DFT results

## wurtzite GaN (P63mc), P(N)–F(i) center, charge 0, spin 1/2, about Cs symmetry, nucleus: Ga with 3 N at 1.91 to 1.93 Å and 1 P at 2.27 Å, 2.27 Å from the atom with the most spin
r2SCAN on HSE06 geometries results
remark: this charge is never the stable one
quadrupole coupling eQVzz/h of ⁶⁹Ga: 32.6 MHz
net spin on the atom (in its Voronoi cell): 0.113 electrons

## beta-Ga2O3 (C2/m), Al(Ga)–V(Ga) center, charge -1, spin 1, on the Ga site with 4 O at a mean 1.84 Å and the Ga site with 4 O at a mean 1.84 Å, about C2h symmetry, nucleus: Ga with 6 O at 1.92 to 2.09 Å, 1.97 Å from the atom with the most spin, mean of 4 alike
DFT-HSE06 results
quadrupole coupling eQVzz/h of ⁶⁹Ga: 11.9 MHz
field-gradient asymmetry η: 0.16
net spin on the atom (in its Voronoi cell): -0.006 electrons
net s spin on the atom (in its PAW sphere): -0.005 electrons
net p spin on the atom (in its PAW sphere): -0.007 electrons
net d spin on the atom (in its PAW sphere): 0.002 electrons